DFT results

r²SCAN run on zinc-blende gallium arsenide in F4̄3m, cubic, substitutional Pt on the Ga site, net spin moment: 2 μB for charge +1, 3 μB for charge 0 (remark: the spin is unsure; such energies were too low in their lab check) finished: vertical luminescence energy for conduction-band electron capture, initial defect charge +1 = 0.73 eV, vertical photoionization energy for electron emission from charge state 0 = 0.87 eV, vertical transition energy for radiative hole capture, initial charge state 0 = 0.08 eV, vertical photoionisation energy for hole release from charge state +1 = 0.23 eV
HSE06 run on alpha-quartz silica, complex of substitutional As on the Si site and a missing O atom, net magnetization 0 μB (q = +1), 1 μB (q = 0), metastable geometry for q = +1 (remark: such energies were too low in their lab check) finished: vertical luminescence energy for conduction-band electron capture, initial defect charge +1 = 1.29 eV, vertical photoionization energy for electron emission from charge state 0 = 5.13 eV, vertical transition energy for radiative hole capture, initial charge state 0 = 2.69 eV, vertical photoionisation energy for hole release from charge state +1 = 6.53 eV
HISS run on baddeleyite-type hafnia, substitutional Tc on the Hf site, net spin moment: 1 μB for charge -2, 0 μB for charge -3 (remark: one charge is never the lowest (negative U); a lower electronic state was found; the host also self-traps holes; such values missed their lab check) finished: vertical transition energy for radiative hole capture, initial charge state -3 = 4.69 eV
DD-r2SCAN run on beta-silicon nitride, substitutional Rh on the Si site, net magnetization 3 μB (q = -2), 2 μB (q = -3), metastable geometry for q = -3 (remark: one charge is never the lowest (negative U); such values missed their lab check) finished: vertical luminescence energy for conduction-band electron capture, initial defect charge -2 = 0.62 eV, vertical photoionization energy for electron emission from charge state -3 = 2.12 eV, vertical transition energy for radiative hole capture, initial charge state -3 = 4.84 eV, vertical photoionisation energy for hole release from charge state -2 = 6.33 eV